Simulation summary

According to DFT-LDA, hexagonal ZrCo6Si6 [No. 191] has a ΔEf of -0.70 eV/atom.
At the PET-OMat-S (machine-learned potential) level, orthorhombic ordered In0.25Al0.125Ga0.625 [No. 69] (remark: doubtful: it relaxed to a cell whose proportions differ from the given one's by over 8%) shows a ΔEf of 0.05 eV/atom.
At the AM05 level, monoclinic Ge3CSi6 [No. 8] (remark: doubtful: it includes the strain energy of another functional's geometry) shows a ΔEf of 0.17 eV/atom.
At the DFT-LDA level, a two-dimensional (2D) nanosheet of monoclinic Hf3TaSe8 [No. 12] (1-layer) (remark: doubtful: it includes the strain energy of another functional's geometry) shows a ΔEf of -1.13 eV/atom.